Calculated properties

Formula & Space group & Case & Theory & Remark & Result & experiment \\
\hline
monoclinic HfZrTi$_2$Si$_8$ & Cm, No. 8 & titanium-site niobium (Nb$_{Ti}$), 1-in-4 replacement & LDA & doubtful: it includes the strain energy of another functional's geometry & substitution energy 0.54 eV & - \\
Pd3P & Pnma & Te substituting for P, 1 in 8 & r2SCAN & - & substitution energy 1.68 eV & - \\
monoclinic H$_4$FeMnO$_4$ & P2/m, No. 10 & two-dimensional (2D) nanosheet, 1-layer-thick film & r²SCAN+rVV10 & not the ground state & electron affinity 1.26 eV & - \\
tetragonal CaAg$_2$GeO$_4$ & I$\bar{4}$2m, No. 121 & oxygen-site phosphorus (P$_{O}$), 1-in-16 replacement & PBEsol & - & lattice constant a 4.940 Å; lattice constant c 9.879 Å; mean distance from the doped site to its nearest neighbour 2.256 Å; change in volume per atom 0.230 % & - \\
triclinic Si$_7$C & P$\bar{1}$, No. 2 & carbon-site boron (B$_{C}$), 1-in-4 replacement & r2SCAN & - & density of states within about 0.4 eV of the Fermi level 0.097 states/eV per atom & - \\
orthorhombic CdZnSe$_2$ & Pmc2$_1$, No. 26 & (010) face, 7.2 Å slab & PBEsol & - & ionization potential 5.63 eV & - \\
trigonal CdHgTe$_2$ & P3m1, No. 156 & (11$\bar{2}$0) face, 6.9 Å slab & LDA & doubtful: it includes the strain energy of another functional's geometry & surface energy 0.29 J/m² & - \\
alpha-BeCl$_2$ & Ibam, No. 72 & chlorine-site selenium (Se$_{Cl}$), 1-in-20 replacement & LDA & - & computed widest gap near the Fermi level 4.465 eV; computed gap between filled and empty levels 0.729 eV & - \\
orthorhombic Ga$_4$AlAs$_5$ & Imm2, No. 44 & neutral gallium antisite on the arsenic site (Ga$_{As}$) (next to 4 Ga), 30-atom supercell, referenced to the pure elements & TPSS & doubtful: it includes the strain energy of another functional's geometry & defect formation energy 2.05 eV & - \\
Ge2 Mn6 Si1 Sn3 Y1 & P-6m2 & - & r2SCAN & doubtful: it includes the strain energy of another functional's geometry & energy of formation -0.22 eV per atom & - \\
MnAsO3 & R3m & (11-20) surface, 10.9 Å film & PBEsol & - & surface energy 0.65 J/m² & - \\
FeCoNi & P3m1 & (11-20) surface, 3.7 Å film & LDA & - & work function 4.38 eV & - \\
orthorhombic NbPt$_2$Al$_3$ & Pmc2$_1$, No. 26 & (110) face, 11.2 Å slab & r2SCAN & - & work function 4.53 eV & - \\
AlInB4N3P3 & Cm & - & PBE+D4 & doubtful: it includes the strain energy of another functional's geometry & energy of mixing from Al2B4N3P3 and In2B4N3P3 in the Cm structure 60.50 meV/atom & - \\
triclinic Ge$_{11}$Si & P1, No. 1 & neutral lithium interstitial (Li$_{i}$), in the silicon-rich limit, using a cell of 36 atoms & PBEsol & doubtful & defect formation energy 0.08 eV & - \\
SbInSeTe$_2$ & - & neutral tellurium vacancy (V$_{Te}$) (next to 3 Sb) in a sheet, 35-atom supercell, referenced to the pure elements & PBEsol & - & defect formation energy 1.34 eV & - \\
MnP-type ZrTe & Pnma, No. 62 & (100) face, 14.8 Å slab & PBE & - & density of states within about 0.2 eV of the Fermi level 0.766 states/eV per atom & - \\
tetragonal AgAu & P4/mmm, No. 123 & (101) face, 14.1 Å slab & r2SCAN & - & work function 4.73 eV & - \\
B1 AlN & - & (001) face, 8.1 Å slab & rVV10 & - & electron affinity 2.00 eV & AlN (P63mc): electron affinity 1.9 eV \\
monoclinic In$_2$Sb$_2$SeTe$_5$ & Cm, No. 8 & - & PBE+D3 & doubtful & density of states within about 0.4 eV of the Fermi level 0.266 states/eV per atom & - \\
diamond cubic Si & Fd$\bar{3}$m, No. 227 & (110) face, H-terminated 17.4 Å slab & PBEsol & - & electron affinity 3.86 eV & - \\
orthorhombic SnGeO$_4$ & Cmmm, No. 65 & (010) face, 16.4 Å slab & r2SCAN & doubtful: it includes the strain energy of another functional's geometry & surface energy 1.34 J/m² & - \\
orthorhombic Al$_4$HfZrO$_{10}$ & Amm2, No. 38 & - & HSE06@PBE & - & computed band gap 6.85 eV & - \\
C49 TiSi2 & Cmcm & (001) surface, 5.3 Å film & PW91 & doubtful: it includes the strain energy of another functional's geometry & surface energy 1.64 J/m² & - \\